Calculated properties

* RbGeVCl6(11-20) (P312), thickness t = 9.8 Å: LDA largest local spin magnetic moment μ_spin 2.171 Bohr magnetons
* TaFeBa2O6 (P4/mmm): PBEsol (remark: not the ground state) density of states N(E) averaged over approximately E_F ± 0.4 eV 0.211 states/eV per atom, degree of spin polarisation around E_F -42.85 %, largest local spin magnetic moment μ_spin 3.211 Bohr magnetons
* ordered Mg0.25Cd0.5Zn0.25Te0.5S0.5 (Cmm2): SCAN+rVV10 (remark: doubtful) harmonic mean of the directional hole effective masses 0.308 m₀
* Sc3Mg5 (Cmmm), V_Mg⁰ center (site 3 of 3), Mg-rich environment, 32 atoms per supercell: r2SCAN ΔE_f 1.62 eV
* CeSr2O4 (Pbam), Na_Sr center, 1-in-8 replacement: PBEsol cell parameter a 6.058 Å, b-axis lattice constant 10.17 Å, c-axis lattice parameter 3.597 Å, avg. dopant–NN distance (6 neighbors) 2.588 Å, ΔV_atom/V_atom -0.894 %
* Sn2Ti2ZrSe10, V_Se⁰ center (next to 1 Sn and 2 Ti) in a sheet, cell size N_atoms = 30: BEEF-vdW CBM depth below vacuum 5.41 eV
* HgPF6Br (P1), sheet, 1 layer: HSE06+D3 average distance from each atom to its closest neighbor 1.809 Å, thickness t measured between outermost atomic centres 4.659 Å, cell parameter a 4.489 Å, b-axis lattice constant 5.357 Å
* PdTaTe5 (Cmcm), atomically thin sheet, 2 ML: r2SCAN+D3(BJ) energy of cleavage 0.42 J/m²
* CuGe2As3 (Cm): vdW-DF3-opt1 density of states N(E) averaged over approximately E_F ± 0.4 eV 0.145 states/eV per atom
* Pt3La3Ge(010) (P-1), thickness t = 10.9 Å: r2SCAN density of states N(E) averaged over approximately E_F ± 0.2 eV 0.745 states/eV per atom
* Ta2AlLaO8 (Cm): MACE-MPA-0+D3(BJ) (machine-learned potential) modulus of rigidity (Hill average) 51.48 GPa, Hill-averaged Young's modulus 132.2 GPa, Poisson's ratio (Hill) 0.284
* C38-type AlMnGe, Co_Al center, with 25% cobalt: PBEsol density of states N(E) averaged over approximately E_F ± 0.4 eV 0.568 states/eV per atom, degree of spin polarisation around E_F -18.87 %, net spin magnetisation per cell 9.148 Bohr magnetons, largest local spin magnetic moment μ_spin 1.962 Bohr magnetons
* SnFe3Mg2 (R-3m): PBEsol cell parameter a 5.016 Å, c-axis lattice parameter 12.75 Å
* TiCo2Al2 (I4/mmm): PBEsol+DMFT long-time d-shell moment in the paramagnet (maximum over sites) 0.559 Bohr magnetons, max. d-shell μ_inst 1.659 Bohr magnetons
* PtV2(001) (Fmmm), thickness t = 11.7 Å: MGGAC calculated energy band gap 0.00 eV
* Ga3Ti2(110) (P4/m), thickness t = 17.6 Å: r2SCAN+SOC WF 3.75 eV
* ZnIr5W4(101) (P4/mmm), thickness t = 11.0 Å: r2SCAN average distance from each atom to its closest neighbor 2.640 Å, height difference between the highest and lowest nuclei in the film 10.28 Å, shortest interatomic distance 2.574 Å
* SiC(010) (Amm2), thickness t = 6.3 Å: non-SCC DFTB (tight binding) surface energy per unit area 2.09 J/m²; vs observed: SiC (phase not stated): mean surface energy 2.8 J/m² (ceramic)
* MnCu2Ga (Fm-3m), (110) surface, 6.2 Å film: HSE06 calculated energy band gap 0.00 eV
* ScOCl (Pmmn), sheet, 2 layers: rVV10 CBM depth below vacuum 4.19 eV
* In6Rh4Sc3Hf3 (Amm2): OFR2 density of states N(E) averaged over approximately E_F ± 0.4 eV 0.552 states/eV per atom
* CuCr2O4 (Fd-3m), neutral O interstitial, 28-atom cell: r2SCAN density of states N(E) averaged over approximately E_F ± 0.4 eV 0.362 states/eV per atom, degree of spin polarisation around E_F 99.86 %, net spin magnetisation per cell 20 Bohr magnetons, largest local spin magnetic moment μ_spin 2.499 Bohr magnetons
* Cs2CdGeTe4 (I-42m), (100) surface, 18.0 Å film: PBEsol surface energy per unit area 0.18 J/m²
* Sc3Y2 (I4/mmm): PBEsol C33 63.20 GPa, C44 33.22 GPa, Poisson's ratio (Hill) 0.294, longitudinal wave velocity of the polycrystalline aggregate 4.478 km/s, polycrystalline transverse sound velocity 2.417 km/s, elastic Debye temperature θ_D 269.8 K